Calculated properties

defect chalcopyrite mercury gallium telluride | r2SCAN+rVV10 | field gradient Vzz (Te) -25.9 ×10²¹ V/m² | field gradient's asymmetry (Te) 0.51
SrInIrO6 in P-31c | r2SCAN | formation energy -1.50 eV per atom
LuV2O6 in P-1 | r2SCAN+U | electrons per atom (filled shells, Lu 5d) 1.1 | band centre from the valence band top (filled shells, Lu 5d) -4.40 eV | electrons per atom (filled shells, Lu 4f) 14 | band centre from the valence band top (filled shells, Lu 4f) -3.15 eV | electrons per atom (filled shells, V 3d) 2.9 | band centre from the valence band top (filled shells, V 3d) -4.47 eV
Hf5Al3 in P63/mcm | r2SCAN | net magnetic moment 0.07 μB per atom
Rh2ZrSn in Pmmn | r2SCAN | resistivity times mean free path along worst axis 55.1 ×10⁻¹⁶ Ω m²
AgBSe2 in C2/c | r2SCAN+rVV10 | bulk modulus 27 GPa
Ti5NbC5 in C2/m | r2SCAN | interband ε2 (0.5 eV) 41 | interband ε2 (0.75 eV) 29 | interband ε2 (1 eV) 24 | interband ε2 (1.25 eV) 23 | interband ε2 (1.5 eV) 26 | interband ε2 (2 eV) 16
La6Sb2TeS3 in C2/m | r2SCAN+rVV10 | field gradient Vzz (Sb) -0.85 ×10²¹ V/m² | field gradient's asymmetry (Sb) 0.21 | quadrupole coupling size (Sb) 11.2 MHz | highest NQR line (Sb) 3.33 MHz | field gradient Vzz (Te) 3.57 ×10²¹ V/m² | field gradient's asymmetry (Te) 0.76